## MgZrFeGe2 [C2/m]
MACE-MPA-0 (machine-learned potential) results
lowest optical phonon at the zone centre (negative if imaginary): 74.71 cm⁻¹

## MnFePd2 [I4/mmm]
HSE results
remark: not the ground state
lowest optical phonon at the zone centre (negative if imaginary): 137.2 cm⁻¹

## Fe3Co4 [R3]
EAM (force field) results
lowest optical phonon at the zone centre (negative if imaginary): 149.8 cm⁻¹

## C2 F6 Hg2 O6 S2 [P-1], at 3 GPa
rVV10 results
lowest optical phonon at the zone centre (negative if imaginary): 36.70 cm⁻¹

## As2 Ce1 Co1 [P4/nmm]
PET-OMat-S (machine-learned potential) results
lowest optical phonon at the zone centre (negative if imaginary): 86.83 cm⁻¹

## Co1 Ni5 Pt2 [Cmmm]
PET-OMat-S (machine-learned potential) results
lowest optical phonon at the zone centre (negative if imaginary): 82.35 cm⁻¹

## Co1 Pd2 Pt1 Te6 [R-3]
MACE-MPA-0 (machine-learned potential) results
lowest optical phonon at the zone centre (negative if imaginary): 52.01 cm⁻¹

## Co1 Ga2 O6 Sr2 [C2/m]
PET-OMat-S (machine-learned potential) results
lowest optical phonon at the zone centre (negative if imaginary): -80.32 cm⁻¹

## Fe1 Ir3 Zr4 [I4/mmm]
GGA-PBEsol results
lowest optical phonon at the zone centre (negative if imaginary): 65.54 cm⁻¹

## Cr1 Ti1 V2 [Fm-3m]
GGA-PBEsol results
lowest optical phonon at the zone centre (negative if imaginary): 192.2 cm⁻¹

## C20H8N2S4 [P2_1], at 6 GPa
r2SCAN+D3(BJ) results
lowest optical phonon at the zone centre (negative if imaginary): 23.34 cm⁻¹

## Mo1 Ni2 Ta1 Ti2 [P4mm]
PET-OMat-S (machine-learned potential) results
lowest optical phonon at the zone centre (negative if imaginary): 68.60 cm⁻¹

## Ge2 N2 O1 [Cmc2_1]
GGA-PBEsol results
lowest optical phonon at the zone centre (negative if imaginary): 135.2 cm⁻¹
mean electronic relative permittivity: 4.105
long-wavelength refractive index (mean over directions): 2.026
observed: Ge2 N2 O1 (phase not stated): refractive index = 1.8 (film, GeO2 layer nitrided by long ammonia anneal)

## ScOs2Ge2 [I4/mmm]
MACE-MPA-0 (machine-learned potential) results
lowest optical phonon at the zone centre (negative if imaginary): 52.02 cm⁻¹

## ordered Ga0.5Al2.5P2N [Cm]
PET-OMAD-S+D3(BJ) (machine-learned potential) results
lowest optical phonon at the zone centre (negative if imaginary): 84.00 cm⁻¹

## Cu1 Ni6 Ti5 [Immm]
MACE-MPA-0 (machine-learned potential) results
lowest optical phonon at the zone centre (negative if imaginary): -50.49 cm⁻¹

## Al4 Ce1 Co1 [Cmcm]
PET-OMat-S (machine-learned potential) results
lowest optical phonon at the zone centre (negative if imaginary): 101.2 cm⁻¹

## Cd5ZnS2Te4 [P3m1]
PET-MAD-S 1.6 (machine-learned potential) results
lowest optical phonon at the zone centre (negative if imaginary): 18.45 cm⁻¹

## CaP2O4 [I4/mmm]
SevenNet-0 (machine-learned potential) results
lowest optical phonon at the zone centre (negative if imaginary): -563.3 cm⁻¹

## Cu1 Mg4 S5 [Immm]
MACE-MPA-0 (machine-learned potential) results
lowest optical phonon at the zone centre (negative if imaginary): 38.51 cm⁻¹

## In1 Sb1 Te2 [P4/mmm]
MACE-MPA-0 (machine-learned potential) results
lowest optical phonon at the zone centre (negative if imaginary): -60.39 cm⁻¹

## Mn1 Ru2 Ti1 [P4/mmm]
MACE-MPA-0 (machine-learned potential) results
lowest optical phonon at the zone centre (negative if imaginary): 146.0 cm⁻¹

## Ba2TlPCl2 [P-6m2]
r²SCAN results
lowest optical phonon at the zone centre (negative if imaginary): 25.77 cm⁻¹

## HfRuGa2 [Cmcm]
GGA-PBEsol results
lowest optical phonon at the zone centre (negative if imaginary): -50.97 cm⁻¹

## O2 Ta1 [I4_1/a], +4.5% shear strain between [110] and [001]
MACE-MPA-0 (machine-learned potential) results
lowest optical phonon at the zone centre (negative if imaginary): 53.37 cm⁻¹

## Cu1 Ge1 P2 [I-42d]
SevenNet-l3i5 (machine-learned potential) results
lowest optical phonon at the zone centre (negative if imaginary): 81.68 cm⁻¹

## YHgPb [P63mc]
GGA-PBEsol results
lowest optical phonon at the zone centre (negative if imaginary): -26.20 cm⁻¹

## As1 Co1 La1 [I4_1md]
HSE results
remark: doubtful: a missing or small moment may come from starting with too little spin, or none
lowest optical phonon at the zone centre (negative if imaginary): 71.48 cm⁻¹

## Au1 Ir5 [P4/mmm]
GGA-PBEsol results
lowest optical phonon at the zone centre (negative if imaginary): 67.83 cm⁻¹

## HfTaVN3 [P3m1]
PET-OMAD-S (machine-learned potential) results
lowest optical phonon at the zone centre (negative if imaginary): 105.5 cm⁻¹

## C2 O6 S2 Sb2 [C2/c], at 6 GPa
rVV10 results
lowest optical phonon at the zone centre (negative if imaginary): -63.88 cm⁻¹

## Mg1 S6 Zn5 [C222]
GGA-PBEsol results
lowest optical phonon at the zone centre (negative if imaginary): 76.79 cm⁻¹
mean electronic relative permittivity: 5.694
long-wavelength refractive index (mean over directions): 2.386